Calculated properties

When Y4PdZn (space group F-43m) is calculated with DFT-r2SCAN, the Y 4d PDOS at EF (states/eV/Y atom) is 0.89, the Pd 4d PDOS at EF (states/eV/Pd atom) is 0.11 and the Zn 3d PDOS at EF (states/eV/Zn atom) is 0.011.

When Ba2Pd6InB (space group R-3m) is calculated with DFT-r2SCAN, the CIELAB lightness L* is 78, the CIELAB red-green coordinate a* is -1, the b* is 4 and the C* is 4.

When CaSb3F15 (space group P2_12_12_1) is calculated with DFT-HSE06, the theoretical bandgap energy is 5.85 eV.

We ran DFT-r2SCAN on Y4NS2 (space group R-3m) and found that its unsigned quadrupole coupling constant (QCC) of S is 1.97 MHz and its highest zero-field quadrupole resonance frequency of the S nuclei is 0.984 MHz.

When Sr2Ir4SnAs3 (space group P-4m2) is calculated with DFT-r2SCAN, the plasma frequency is 3.60 eV, the root-mean-square Fermi velocity is 5.29 ×10⁵ m/s, the bulk resistivity × electron mean free path is 20.8 ×10⁻¹⁶ Ω m², the lowest plasma frequency ωp is 2.79 eV, the ωp,max is 3.94 eV and the ρλ product along the best axis is 17.5 ×10⁻¹⁶ Ω m².

We ran DFT-r2SCAN on PdZn8 (space group I4/mmm) and found that its width of the energy range where the principal components of Re ε differ in sign is 0.00 eV and its average interband dielectric loss factor ε″ over the 800–2500 nm band is 48.

We ran DFT-r2SCAN on Ba2SrAu (space group Cmcm) and found that its D_calc is 5.03 g/cc.

When Tl2Bi2NpS6 (space group C2/m) is calculated with r2SCAN+rVV10, the hole mass 18° off [10−1] is 0.99 m0, the effective mass of holes in the b direction is 1.5 m0 and the hole mass 12° off [101] is 5.9 m0.

When CuAl (space group I41/amd) is calculated with DFT-r2SCAN, the plasma frequency is 7.94 eV, the root-mean-square Fermi velocity is 9.71 ×10⁵ m/s, the bulk resistivity × electron mean free path is 8.13 ×10⁻¹⁶ Ω m², the lowest plasma frequency ωp is 7.44 eV, the ωp,max is 8.17 eV and the ρλ product along the best axis is 7.70 ×10⁻¹⁶ Ω m².

We ran DFT-r2SCAN on C40 HfSn2 and found that its minimum Hf–Sn interatomic distance is 3.00 angstrom.

When Bi3GaS6 (space group Cmc21) is calculated with r2SCAN+rVV10, the enthalpy of formation is -0.51 eV/atom.

When CoCrN2 (space group I-42d) is calculated with DFT-r2SCAN (remark: metallic, and in good metals electrons carry most of the heat), the K/G is 3.30, the vl is 6.99 km/s, the vt is 3.25 km/s, the mean sound velocity vm is 3.66 km/s, the θD is 499 K and the theoretical minimum κL is 1.6 W/m-K.

When Tl2LaPmS4 (space group P2/m) is calculated with r2SCAN+rVV10, the average volume per atom is 28.0 Å3/atom.

We ran DFT-r2SCAN on Lu2BiO2 (space group I4/mmm) and found that its small-sphere absorption in water over the 400–700 nm range is 27 μm²/μm³ and its small-sphere absorption in water over the 700–1350 nm range is 2.6 μm²/μm³.

We ran DFT-r2SCAN on Ta4BAs (space group P4/mcc) and found that its density of states at the Fermi level with spin-orbit coupling is 0.31 per eV per atom.

We ran DFT-HSE06 on Fe2CrCl8 (space group Cm) and found that its largest magnitude of the magnetisation integrated over one Fe-centred atomic sphere is 3.89 μB, its largest magnitude of the magnetisation integrated over one Cr-centred atomic sphere is 2.75 μB and its largest magnitude of the magnetisation integrated over one Cl-centred atomic sphere is 0.22 μB.